Computed values

bulk self-diffusion of rhodium was studied in RPBE+D4 (remark: the same calculation in r2SCAN missed its lab check), where its migration barrier of the Rh vacancy equals 2.04 eV and its migration barrier of the Rh self-interstitial equals 0.18 eV.